Calculated properties

DFT-HSE06 gives Zn on C's site in 4H-SiC (space group P63mc) (on the 2b site with 4 Si neighbours at a mean 1.88 Å) (remark: a further charge may be stable) a highest thermodynamically stable charge state of 4 e and a minimum stable charge q$_{min}$ of -2 e.
unimolecular rate theory on CCSD(T)//PBE0-D3(BJ) predicts that gaseous CH3C(CH2)NCCH2 (10 Pa in N$_{2}$ carrier gas at 100 Pa) (remark: the same calculation in ωB97M-V missed its lab check on main-group rates; faster routes may be missing) has a log₁₀ k$_{uni}$,tot (s⁻¹), upper bound for one-step decomposition at T = 100 °C of -18.1, a log₁₀ k$_{uni}$,tot (s⁻¹), upper bound for one-step decomposition at T = 200 °C of -10.1, a log₁₀ k$_{uni}$,tot (s⁻¹), upper bound for one-step decomposition at T = 300 °C of -4.9, a log₁₀ k$_{uni}$,tot (s⁻¹), upper bound for one-step decomposition at T = 400 °C of -1.5 and a lower bound on decomposition temperature T$_{dec}$, defined by a total one-step unimolecular rate of 0.01 s⁻¹ of 380 °C.
PBEsol + Boltzmann transport with a constant mean free path gives VYB$_{4}$ (space group #55) (after r2SCAN structural relaxation, unit cell with c < a < b) (remark: the same calculation in r2SCAN missed its lab check; so anisotropic that a polycrystal's value can lie far from the mean) an ordinary Hall effect (OHE) coefficient in a weak a-axis magnetic field at 295 K (negative for electrons) of -26.9 ×10⁻¹⁰ m³/C, an ordinary R$_{H}$ (B ∥ b, B → 0, 295 K) of -18.3 ×10⁻¹⁰ m³/C, an ordinary Hall resistivity per unit field ρ$_{H}$/B at 295 K for weak B along c (negative for electron-like conduction) of 26.9 ×10⁻¹⁰ m³/C and an ordinary Hall coefficient R$_{0}$ in the weak-field limit at 295 K, averaged over directions (negative for electron-like carriers) of -6.11 ×10⁻¹⁰ m³/C.
scalar-relativistic Hartree-Fock gives a pair of neutral Cl and K atoms in vacuum (lowest-energy electronic solution found, vs. two non-interacting atoms) (remark: not checked against measurements) an interaction energy at a separation of 0.45 Å of 1025.0 eV, an interaction energy at a separation of 0.5 Å of 775.3 eV, an interaction energy at a separation of 0.6 Å of 478.4 eV, an interaction energy at a separation of 0.7 Å of 316.2 eV, an interaction energy at a separation of 0.8 Å of 213.8 eV and an interaction energy at a separation of 0.9 Å of 139.9 eV.
harmonic transition-state theory on r2SCAN+rVV10//rev-vdW-DF2 predicts that dissociation of adsorbed SiCH3 into adsorbed CH3 and an adsorbed Si atom on Si-terminated NiSi2(111) (remark: the same calculation in rev-vdW-DF2 missed its lab check on barriers) has a log₁₀ of the forward rate constant k$_{f}$ (s⁻¹) at 200 °C of 1.2, a log₁₀ of the forward rate constant k$_{f}$ (s⁻¹) at 300 °C of 3.2, a log₁₀ of the forward rate constant k$_{f}$ (s⁻¹) at 400 °C of 4.6 and a log₁₀(k_−1/s⁻¹), reverse step, per site with θ = 1 for each reacting adsorbate, T = 300 °C of -0.7.
ωB97X-D3(BJ) predicts that the metathesis reaction Si(OCH$_{3}$)$_{4}$ + AlH$_{3}$ → SiH(OCH$_{3}$)$_{3}$ + AlH$_{2}$(CH$_{3}$O) in the gas phase has a reacting Si-O bond length in reactant 1 of 1.63 Å, a Mayer bond order of the reacting Si-O bond in the first reactant of 1.21, a Si partial charge in the first reactant (Hirshfeld scheme) of 0.55 e, a R_Al–H (reacting bond in reactant 2) of 1.59 Å, a Mayer bond order (MBO) of the reactive Al–H bond in the second reactant of 0.95 and a Hirshfeld (stockholder) charge of aluminum in the second reactant of 0.49 e.
PBE0-D3(BJ)//ωB97X-D3(BJ) predicts that gaseous OPh (name: phenoxyl radical) (remark: this method's mean absolute error is over its lab check's limit) has an adiabatic electron affinity (AEA) of 2.16 eV.
r2SCAN+rVV10 gives GeBr$_{4}$ on clean Cu(111) (coverage 1.14 per nm², reacted: split into GeBr2 (on Cu) and 2 × Br (on Cu), 2 Br-Ge bonds opened) a shortest interfacial Br-Cu bond, adsorbate Br to substrate Cu of 2.49 Å and a shortest interfacial Ge-Cu bond, adsorbate Ge to substrate Cu of 2.37 Å.